Computed values

Compound & Case & Theory & Remark & Result \\
\hline
Zr(NEt2)4 adsorbed on hydroxylated α-Al2O3(0001), with 15.3 bridging OH per nm² & coverage 0.73 per nm², intact & r2SCAN+rVV10 & - & surface deformation energy 0.02 eV; deformation energy of the adsorbate 0.19 eV; ΔE$_{int}$ of the deformed adsorbate and slab -1.37 eV; E$_{c}$^nl contribution to E$_{ads}$ -0.93 eV \\
Fe(CO)$_{5}$ on hydroxylated α-cristobalite SiO$_{2}$(101) with 4.9 Q3 silanols per nm² & molecularly adsorbed at 0.61 per nm² & r2SCAN+rVV10 & - & surface deformation energy 0.03 eV; deformation energy of the adsorbate 0.01 eV; ΔE$_{int}$ of the deformed adsorbate and slab -0.58 eV; E$_{c}$^nl contribution to E$_{ads}$ -0.34 eV \\
HCHO adsorbed on Si(100)-(2×1) with one OH and one H per dimer, all OH on the same side of the row & molecularly adsorbed at 0.85 per nm² & r2SCAN+rVV10 & at best metastable, as a reacted form is lower in r2SCAN+rVV10 & surface deformation energy 0.08 eV; deformation energy of the adsorbate 0.01 eV; ΔE$_{int}$ of the deformed adsorbate and slab -0.63 eV; E$_{c}$^nl contribution to E$_{ads}$ -0.13 eV; ΔZPVE upon adsorption 0.07 eV; highest harmonic ν̃ of the adsorbate 2990 cm^-1 \\
H2 adsorbed on hydroxylated monoclinic HfO2(-111), with 2.3 terminal OH and 2.3 bridging OH per nm² & coverage 0.76 per nm², intact & r2SCAN+rVV10 & - & surface deformation energy 0.01 eV; deformation energy of the adsorbate 0.00 eV; ΔE$_{int}$ of the deformed adsorbate and slab -0.21 eV; E$_{c}$^nl contribution to E$_{ads}$ -0.06 eV; ΔZPVE upon adsorption 0.10 eV; highest harmonic ν̃ of the adsorbate 4243 cm^-1 \\